Experiment gives SiO2 (P3221) a band gap of 9.0 eV (quartz, approximate). DFT (r2SCAN) gives low quartz (silicon dioxide) a computed band-gap energy of 6.60 eV. DFT (PBEsol) predicts that Lu2ScAlO6 (I4/m) (at 4 GPa) (remark: doubtful) has a direction-averaged hole mass m$_h$ (harmonic mean) of 1.322 mₑ. DFT (PBEsol) gives SnMgTe2 (R-3m) (at 3 GPa) a unit-cell parameter a of 4.263 Å, a lattice parameter c of 20.72 Å, a density ρ of 6.083 g cm⁻³ and a nearest-neighbor distance averaged over all atoms of 2.967 Å. SevenNet-l3i5+D3(BJ) (machine-learned potential) predicts that MgLi$_2$Sb$_2$O$_7$ (I4/mmm) has a minimum optical phonon frequency ω$_{min}$ at the Γ point (imaginary modes negative) of -196.5 cm^-1. revTPSS predicts that Hf2CN (C2/m) (C2/m order) has a computed band-gap energy of 0.00 eV. GW (G0W0@PBE) gives AlGa$_2$P$_2$As (P3m1) (at 4 GPa) a computed minimum direct band gap of 2.474 eV. GW (G0W0@PBE) predicts that Al2PAs (R3m) (-1% biaxial strain in the (0001) plane) has a computed band-gap energy of 1.96 eV. PET-OMat-S (machine-learned potential) gives Ga$_2$InP$_3$ (I$\bar{4}$m2) (+1.5% biaxial strain in the (110) plane) a ΔE vs. the undeformed cell of 3.513 meV per atom and a mean in-plane normal stress in the tension-positive convention of 1.612 GPa. DFT (PBEsol) predicts that a free-standing 2D crystal of Ta$_2$PdS$_5$Se (+2% uniaxial strain along a shortest lattice vector) has an in-plane strain perpendicular to the loading direction of -0.287 %. DFT (PBE) predicts that TiSi$_2$N$_4$ (Cc) has a density ρ of 3.566 g cm⁻³, a nearest-neighbor distance averaged over all atoms of 1.762 Å, a unit-cell parameter a of 6.505 Å, a cell length b of 9.558 Å, a lattice parameter c of 5.730 Å and a β (conventional cell) of 123.2 degrees. DFT (PBE) predicts that AuScGe (P6$_3$mc) (remark: doubtful) has a D(E) averaged from about 0.2 eV below to about 0.2 eV above E$_F$ of 0.178 states/eV per atom. DFT (PBE) gives ordered Ta$_{0.75}$Nb$_{0.25}$C (Cmmm) (+3% uniaxial strain along [001], other dimensions held) a nearest-neighbor distance averaged over all atoms of 2.239 Å, a minimum distance from Nb to its nearest neighbors of 2.252 Å and a longest Nb–X distance (X = first-shell neighbor) of 2.285 Å. DFT (PBEsol) predicts that ZrCaSi$_2$ (Amm2) (+1% biaxial strain in the (001) plane) has a D(E$_F$) of 0.482 states/eV per atom, an avg. Fermi velocity v$_F$ of 4.048 10⁵ m/s, a ΔE vs. the undeformed cell of 2.873 meV per atom and a mean in-plane normal stress in the tension-positive convention of 2.287 GPa. DFT (LDA) predicts that PbMgS2 (R3m) (at 3 GPa) (remark: doubtful) has a direction-averaged hole mass m$_h$ (harmonic mean) of 0.630 mₑ. MACE-MPA-0 (machine-learned potential) predicts that ordered Mg$_{0.5}$Cd$_{0.25}$Zn$_{0.25}$O (Imm2) has a formation energy from the elements of -1.99 eV/atom. DFT (PBEsol) gives rhombohedral rubidium germanium iodide (+3% biaxial strain in the (10-10) plane, other dimensions held) a mean in-plane normal stress in the tension-positive convention of 0.765 GPa. DFT (PBE) predicts that ordered W$_{0.5}$Mo$_{0.5}$TaS$_4$ (P3m1) (-0.5% biaxial strain in the (0001) plane) (remark: doubtful) has a D(E) averaged from about 0.4 eV below to about 0.4 eV above E$_F$ of 0.314 states/eV per atom. DFT (PBE) gives ordered CuIn$_{0.5}$Ga$_{0.5}$O$_2$ (P$\bar{3}$m1) (-2% uniaxial strain along [0001]) (remark: doubtful) a direction-averaged hole mass m$_h$ (harmonic mean) of 3.257 mₑ. PET-OMAD-S+D3(BJ) (machine-learned potential) predicts that 2H-copper gallium oxide (P6$_3$/mmc) (+3% biaxial strain in the (0001) plane, other dimensions held) has a ΔE vs. the undeformed cell of 18.81 meV per atom and a mean in-plane normal stress in the tension-positive convention of 8.773 GPa. MACE-MPA-0 (machine-learned potential) predicts that TaCu5 (R-3c) has an average volume per atom of 13.1 A^3/atom. SevenNet-0 (machine-learned potential) predicts that As4N3F3 (C2/m) has a formation energy from the elements of -0.34 eV/atom. DFT (PBE) predicts that ReWTe$_4$ (P$\bar{6}$m2) (at 4 GPa) has a magnetic moment of 0.09 μ_B/atom. LDA+U gives Y3NiAlS7 (P63) (remark: not the ground state; doubtful) a largest atomic spin magnetic moment of 1.390 μ_B. rSCAN predicts that B$_2$NP (R3m) has an electron effective mass of 0.40 mₑ.